Simulation summary

When interstitial phosphorus just below the iridium (100) surface (1.7 P nm⁻², minimum-energy subsurface site no deeper than 2.15 Å) is calculated with r2SCAN+rVV10 on rescaled rev-vdW-DF2 geometries (remark: the same calculation in rev-vdW-DF2 missed its lab check on pure metals; the real surface reconstructs, unlike this one; a host atom moved far off its site; reference state: not fully relaxed), the E_rel with respect to P_ads is 3.14 eV.